With PBEsol, we obtain for Mg<sub>2</sub>GeO<sub>4</sub> [P-3m1, trigonal] a computed band-gap energy of 3.28 eV. When Mg2GeO4 (spinel, Fd-3m) is measured, the optical gap is 5.1 eV (film, spectroscopic ellipsometry).
With RPBE, we obtain for LaSbO<sub>3</sub> [P2<sub>1</sub>/m, monoclinic] (remark: doubtful) a hole effective mass m<sub>h</sub>* harmonically averaged over directions of 1.903 m_0.
With PBE, we obtain for HgZnSTe [R3m] (at 8 GPa) a (V − V<sub>0</sub>)/V<sub>0</sub> of -11.82 %.
Calculations on KTlBr<sub>2</sub> [P-3m1, trigonal] with PBE yield a bulk modulus of 15 GPa.
With TPSS, we obtain for Cd<sub>4</sub>SeTe<sub>3</sub> [Cm, monoclinic] a computed band-gap energy of 0.67 eV.
With PBEsol, we obtain for CoPtFe [P3m1, trigonal] a volume of 12.6 Å^3/atom.
Calculations on Ge<sub>2</sub>HfTiO<sub>6</sub> [Fm-3m, cubic] with AM05 (remark: doubtful) yield a hole effective mass m<sub>h</sub>* harmonically averaged over directions of 1.542 m_0.
Calculations on TaHfC<sub>2</sub> [P4/mmm, tetragonal] (under 5 GPa pressure) with LAK yield an average DOS within approximately ±0.2 eV of the Fermi level of 0.230 states/eV per atom and a mean carrier speed at the Fermi energy of 9.151 10⁵ m/s.
Calculations on WGeSi [I4mm] (+1.5% biaxial strain in the (001) plane) with PBE yield a volume of 14.9 Å^3/atom.
Calculations on AlB5P6 [P-6m2] with LDA yield a m<sub>e</sub>* of 0.40 m_0.
Calculations on TiCl<sub>4</sub> [P2/c, monoclinic] with GLLB-SC (remark: doubtful) yield a hole effective mass m<sub>h</sub>* harmonically averaged over directions of 1.455 m_0.
Calculations on AlGaHfMoO8 [Cm] (-2.4% biaxial strain in the (010) plane) with PET-MAD-S 1.6 (machine-learned potential) yield a volume of 11.9 Å^3/atom.
With PBEsol, we obtain for KLiBi2O6 [R3] a volume of 13.7 Å^3/atom.
Calculations on C11b NbSi<sub>2</sub> [I4/mmm, tetragonal] ((001) plane strained biaxially by -0.5%) with LDA (remark: without LO-TO splitting) yield a highest optical phonon frequency at Γ of 332 1/cm.
With RPBE, we obtain for LaInSc<sub>2</sub>O<sub>6</sub> [R3, rhombohedral] a computed band-gap energy of 3.03 eV.
Calculations on a sheet of NbSe2 with PBEsol yield an E<sub>vac</sub> − E<sub>F</sub> of 5.58 eV.
Calculations on hexagonal Na<sub>3</sub>Sb [P6<sub>3</sub>/mmc, hexagonal] with rVV10 yield a computed minimum direct band gap of 0.345 eV. When it is measured, the band gap is 1.1 eV (α).
With HSE06@PBE, we obtain for a sheet of HgGeCl6 a computed minimum direct band gap of 3.798 eV.
With LDA, we obtain for CoNi<sub>3</sub>Si<sub>8</sub> [R-3m, rhombohedral] (+2% [100] uniaxial strain, lateral dimensions fixed) an average DOS within approximately ±0.4 eV of the Fermi level of 0.222 states/eV per atom, an elastic strain energy of 3.985 meV per atom and a σ (uniaxial, tension positive) of 5.222 GPa.
With PBEsol, we obtain for SnZrO<sub>3</sub> [Pm-3m, cubic] (under 5 GPa pressure) a volume of 13.6 Å^3/atom.
Calculations on σ-Ta2Al [P42/mnm] (+0.5% uniaxial strain along [110]) with PBEsol yield an average DOS within approximately ±0.4 eV of the Fermi level of 0.629 states/eV per atom, an elastic strain energy of 0.332 meV per atom and a σ (uniaxial, tension positive) of 1.311 GPa.
Calculations on Mg<sub>5</sub>Zn<sub>2</sub>O<sub>7</sub> [I4/mmm, tetragonal] (+2.4% [001] uniaxial strain) with PBE yield a mean transverse normal strain of -0.661 %.
Calculations on Zr<sub>3</sub>VO<sub>8</sub> [Pm-3m, cubic] (under 8 GPa pressure) with HSE06 yield a net magnetic moment μ of 0.08 μB/atom.
With PBEsol, we obtain for niccolite (NiAs) an a of 3.601 Å, a c of 4.951 Å, a density of 7.983 g/cm3, a mean nearest-neighbour (NN) spacing of 2.419 Å, a shortest As nearest-neighbour distance of 2.419 Å and a longest center-to-vertex distance in the As coordination polyhedron of 2.419 Å. In experiments on it, a = 3.619, c = 5.044 Å (B8_1) and the density is 7.8 g/cm³ (nickeline, printed as specific gravity).